First-principles data

When Sr2MgTcO6 (Fm-3m) is calculated with hybrid DFT (HSE06), the calculated least direct gap is 1.39 eV. We ran DFT (r2SCAN) on Ba2LuO3Br (P4/nmm, no. 129) and found that its calculated least direct gap is 3.65 eV. When Ba2BiScTi2O9 (Cmmm) is calculated with hybrid DFT (HSE06), the calculated least direct gap is 3.79 eV, the calculated band gap with spin-orbit coupling is 2.72 eV and the calculated least direct gap with spin-orbit coupling is 3.16 eV. We ran hybrid DFT (HSE06) on Tl2Cr2TeS6 (C2/m, no. 12) and found that its calculated least direct gap is 1.36 eV and its calculated band gap with spin-orbit coupling is 0.94 eV. We ran hybrid DFT (HSE06) on MgCdP2O7 (C2, no. 5) and found that its calculated least direct gap is 6.25 eV and its calculated band gap with spin-orbit coupling is 5.77 eV. We ran hybrid DFT (HSE06) on K4CuGe2O7 (P-1, no. 2) and found that its calculated least direct gap is 3.95 eV. When manganese gold fluoride (MnAu2F8) (P-1, no. 2) is calculated with hybrid DFT (HSE06), the calculated least direct gap is 1.30 eV and the calculated band gap with spin-orbit coupling is 1.25 eV. When PaP2O6F2 (P-3m1, no. 164) is calculated with r2SCAN+rVV10, the calculated least direct gap is 1.41 eV and the calculated band gap with spin-orbit coupling is 1.18 eV.